DFT results

| compound | symmetry | system | theory | remark | result |
|---|---|---|---|---|---|
| SnSTe | P2/m | - | HSE03+SOC | - | DOS near E$_{F}$ (about ±0.2 eV) 0.115 states/eV per atom |
| ordered LiCl$_{0.5}$I$_{0.25}$Br$_{0.25}$ | I-4 | - | DFT-HSE06 | doubtful | reciprocal of the direction-averaged inverse hole effective mass 1.937 m0 |
| Cr8Ru | I4/mmm | -3% biaxial strain in the (001) plane | MACE-MPA-0 (machine-learned potential) | - | atomic volume 11.6 A^3/atom |
| AuIrMnV | Pmmm | - | optB88-vdW | doubtful | DOS near E$_{F}$ (about ±0.2 eV) 0.560 states/eV per atom; mean carrier speed at the Fermi energy 3.534 10⁵ m/s; spin polarization near the Fermi level -57.36 %; largest local spin magnetic moment μ$_{spin}$ 2.861 Bohr magnetons |